First-principles data

In2ZrSe3 in P2_1/m, No. 11 was studied in r2SCAN+rVV10, where its shortest In nearest-neighbour distance equals 2.946 Å and its maximum first-shell bond length around indium equals 3.530 Å. Hf4Pt2In5 in P2/m was studied in r²SCAN, where its shortest In nearest-neighbour distance equals 2.847 Å and its maximum first-shell bond length around indium equals 3.335 Å. Within PBEsol, NaInAs in C2/m, No. 12 is found to have a shortest In nearest-neighbour distance of 2.704 Å and a maximum first-shell bond length around indium of 2.862 Å. ordered In0.8Al0.2P0.4Sb0.6 in C2, No. 5 was studied in r²SCAN, where its shortest In nearest-neighbour distance equals 2.574 Å and its maximum first-shell bond length around indium equals 2.821 Å. Within r²SCAN, In3AlNAs3 in P3m1, No. 156 (under biaxial strain of -1.2% in the (0001) plane) (remark: doubtful: the k-mesh, or the interpolation on it, may be too coarse) is found to have a shortest In nearest-neighbour distance of 2.161 Å. Within HSE06, In5AlP6 in Pm, No. 6 is found to have a shortest In nearest-neighbour distance of 2.526 Å and a maximum first-shell bond length around indium of 2.590 Å.